Simulation summary

At the r2SCAN+rVV10 level, a free-standing (0001) film of 4 cation layers cut from layered hexagonal (P63/mmc) GaN (clean slab, indexed to a 3.3 × 3.3 × 4.7 Å bulk cell) (remark: the same calculation in HSE06 missed its lab check; the k-mesh can miss a band edge) shows an IP (bulk VBM, higher-vacuum-level side) of 5.02 eV and a bulk-referenced ionization potential on the side with the lower vacuum level of 5.00 eV.
At the harmonic transition-state theory on optB88-vdW//rev-vdW-DF2 level, the breakup of surface-bound Ti(CH3)Cl3 into surface-bound Ti(CH3)Cl2 and Cl fragments on (021)-oriented, Si-terminated C49 TiSi2 (crystal axes chosen so that a < c < b) (remark: the same calculation in rev-vdW-DF2 missed its lab check on barriers; the surface itself rearranges; DFT didn't follow the whole path) shows a log10(k_rev/s⁻¹) at 300 °C, per site at unit coverages of 2.6.
At the optB88-vdW//rev-vdW-DF2 level, the (101) face of Ni2Si (#62) (outer planes as cut: Ni/Ni/Si/Ni at depths of 0.0/0.9/1.1/1.4 Å, axes: 5.0 × 3.7 × 7.0 Å) (remark: not checked against measurements) shows a surface energy (at mid-range chemical potentials) of 2.31 J m⁻².
At the r2SCAN+rVV10//rev-vdW-DF2 level, Al(CH3)2ClI* → Al(CH3)ClI* + CH3* on Al-terminated γ-TiAl(110) (remark: this method puts whole depositions too far uphill; the slab's lower magnetic state isn't used) shows a reaction energy for separately adsorbed reactants and products of -0.25 eV.
At the r2SCAN + transition-state theory with r2SCAN vibrations level, Mo_Al–V_Al defect complex in Mo3Al (#223) (remark: this method missed its lab check on diffusion in compounds) shows a lg D of the migrating defect, D in cm² s⁻¹, 300 °C of -33.6.
At the HSE06 level, interstitial F next to interstitial H in monoclinic HfO2 (P21/c) (charge +1, spin 1/2, about C1 symmetry, nucleus: Hf with 7 O at 2.05 to 2.24 Å, 3.06 Å from the atom with the most spin) shows a Voronoi atomic spin population ρ of -0.006 electrons and a d-orbital spin population in the atom's PAW sphere of -0.005 electrons.
At the RPBE//r2SCAN+rVV10 level, the reaction Cl* + H* → HCl(g) (recombinative desorption) at two bonded surface atoms (Ge-Cl and Ge-H) on otherwise hydrogen-terminated Ge(110) surface (surface supercell of 1.36 nm²) (remark: r2SCAN+rVV10 missed its lab check on barriers) shows an E_act of 1.74 eV, a reverse barrier from the adsorbed products of 0.29 eV and an Ea,overall incl. desorption (largest energy increase from any state to a later one) of 1.74 eV.
According to HSE06-D3(BJ)//r2SCAN+rVV10 with a ωB97M-V cluster correction, the reaction H* + H* → H2(g) (recombinative desorption) at neighbouring atoms of two dimers in one row (Ge-H and Ge-H) on H-covered Si(001)-2×1, with its top three layers of Ge (surface supercell of 2.36 nm²) (remark: not checked against measurements) has an E_rxn to fully separated products of 1.81 eV.
At the PBE0-D3(BJ)//ωB97X-D3(BJ) level, gaseous CoFCl (name: chlorofluorocobalt) (remark: not checked against measurements) shows an IP_vert of 10.77 eV, an adiabatic ionization potential of 10.59 eV, an EA (vertical) of 2.14 eV, an EA_adiab of 2.17 eV and a vertical electron detachment energy of the anion of 2.27 eV.
At the r2SCAN+rVV10 level, the reaction La-O + HF → La-F + H-O of one molecule with one La-O bond in glassy La2Si2O7 (at one 2.45 Å bond picked as typical, with the attacked La bonded to 7 O, and the leaving O to 1 Si and 2 La at angles of 97° and 145° to the bond, before the molecule comes) (remark: a learned potential made the glass) shows a Bader charge on the attacked La atom of 2.22 e and a Bader charge q(O) of the leaving atom of -1.55 e.
According to CCSD(T)//PBE0-D3(BJ), the gas-phase reaction GeF3Cl → GeF2Cl + F has a bond dissociation enthalpy at 298 K of 520.4 kJ/mol.
According to HSE06, a H atom occupying a C lattice site in 4H-SiC (at the 2a Wyckoff position, CN = 4 (Si), d_avg = 1.89 Å, Δμi = 0 for all exchanged species, referenced to the pure elements) (remark: not checked against measurements) has a formation energy for EF in the middle of the band gap of 4.52 eV, a favored charge state for the Fermi level at the gap center of 1 e, a defect formation energy at the valence band maximum (q = +3) of 1.26 eV, a defect formation energy at the valence band maximum (q = +1) of 2.95 eV, a defect formation energy at the valence band maximum (q = 0) of 4.93 eV and a defect formation energy at the valence band maximum (q = -1) of 7.54 eV.